DFT results

crystal & space group & system & theory & result \\
\hline
HfNbCrN$_{3}$ & P3m1, trigonal & -1% [0001] uniaxial strain & DFT-PBE & DOS near E$_{F}$ (about ±0.2 eV) 0.347 states/eV per atom; spin polarisation near the Fermi level -6.35 %; max. atomic spin moment m$_{s}$ 2.241 μ_B \\
ScInN2 & C2/m & +0.5% biaxial strain in the (001) plane & DFT-PBEsol & direction-averaged hole mass m$_{h}$ (harmonic mean) 0.583 m0; E$_{strain}$ 0.600 meV per atom; average in-plane stress (tensile positive) 1.792 GPa \\